DFT results

Calculations on Zn2PCl [Pmc21] with r2SCAN+rVV10 yield a heat of formation of -0.68 eV atom⁻¹.

Calculations on Li2MgAu [F-43m] with phonons alone in r2SCAN, at 300 K yield an electronic mean free path ℓ at T = 300 K of 9.0 nm.